[r2SCAN-L] ScZr2Fe (Pnma): density of states within about 0.4 eV of the Fermi level = 1.111 states/eV per atom
[mBEEF] ZrHfSbAs (P63mc), Nb_Zr, 1 in 8: density of states within about 0.4 eV of the Fermi level = 0.301 states/eV per atom
[r2SCAN+rVV10] Co8Nb3Ta (P3m1): density of states within about 0.4 eV of the Fermi level = 1.175 states/eV per atom, spin polarisation near the Fermi level = -16.82 %, largest spin moment on one atom = 1.764 μB
[TM] Ti2PS2 (R-3m), Hf_Ti, 1 in 14: density of states within about 0.4 eV of the Fermi level = 0.428 states/eV per atom
[r2SCAN+rVV10] AlFeMnNb (F-43m), Mo_Nb, 1 in 8 (remark: doubtful): density of states within about 0.4 eV of the Fermi level = 0.550 states/eV per atom, spin polarisation near the Fermi level = -27.35 %, net spin moment of the cell = 40.26 μB, largest spin moment on one atom = 3.473 μB
[AM05] Al6CuRu3 (Amm2): density of states within about 0.4 eV of the Fermi level = 0.348 states/eV per atom
[vdW-DF3-opt2] InZn3Hf2 (Fmmm), neutral v_Zn (next to 6 Hf, 3 In and 2 Zn), 36-atom cell: density of states within about 0.4 eV of the Fermi level = 0.546 states/eV per atom
[SOGGA11] Ti3HfGe2Si6 (C2), Sb_Ge (10-fold site), 1 in 6: density of states within about 0.4 eV of the Fermi level = 0.346 states/eV per atom
[r2SCAN+SOC] CuAgScY (P4mm), Li_Cu, 1 in 8: density of states within about 0.4 eV of the Fermi level = 0.740 states/eV per atom
[GGA-PBEsol] Nb3Ta13 (Amm2), neutral v_Ta (site 3 of 7), 32-atom cell (remark: doubtful): density of states within about 0.4 eV of the Fermi level = 1.212 states/eV per atom
[LDA] InLa2MgN (P4/mmm), Pb_Mg, 1 in 6: density of states within about 0.4 eV of the Fermi level = 0.445 states/eV per atom
[r²SCAN] Cu17In2 (R-3m), Pd substituting for Cu (14-fold site), 1 in 34: density of states within about 0.4 eV of the Fermi level = 0.329 states/eV per atom
[r2SCAN+SOC] Mg3Si2 (P4/mbm), neutral Kr_i, 40-atom cell: density of states within about 0.4 eV of the Fermi level = 0.266 states/eV per atom
[GGA-PBEsol] InPdCa2 (P4/mmm), neutral v_Ca, 32-atom cell: density of states within about 0.4 eV of the Fermi level = 0.486 states/eV per atom
[HSE] La3GdO (Cmmm), Sc_Gd, 1 in 6: density of states within about 0.4 eV of the Fermi level = 0.692 states/eV per atom, spin polarisation near the Fermi level = 0.36 %, net spin moment of the cell = 7.133 μB, largest spin moment on one atom = 7.854 μB
[r²SCAN] Al8HfSc3 (P3m1), neutral C_i, 36-atom cell: density of states within about 0.4 eV of the Fermi level = 0.443 states/eV per atom
[r2SCAN+rVV10] Co3Ta4 (P6/mmm), neutral B_i, 28-atom cell: density of states within about 0.4 eV of the Fermi level = 0.830 states/eV per atom
[GGA-PBEsol] Pd2IrMg6 (P-3m1), neutral v_Pd, 36-atom cell: density of states within about 0.4 eV of the Fermi level = 0.359 states/eV per atom
[HSE] Cu8Au3 (C2/m), neutral v_Au (next to 12 Cu), 33-atom cell: density of states within about 0.4 eV of the Fermi level = 0.236 states/eV per atom
[GGA-PBEsol] α-CTa2: density of states within about 0.4 eV of the Fermi level = 0.300 states/eV per atom
[GGA-PBEsol] AlZr3C2 MAX phase, Mg_Al, 1 in 6: density of states within about 0.4 eV of the Fermi level = 0.381 states/eV per atom
[rMS-RPBEl] ZrTe3 (P21/m), P_Te (site 3 of 3), 1 in 24: density of states within about 0.4 eV of the Fermi level = 0.304 states/eV per atom
[optB88-vdW] Pd5ZrAs (P4/mmm): density of states within about 0.4 eV of the Fermi level = 0.376 states/eV per atom
[GGA-PBEsol] Pt2ZnGa2 (P-3m1), Ag substituting for Pt, 8.33% Ag: density of states within about 0.4 eV of the Fermi level = 0.294 states/eV per atom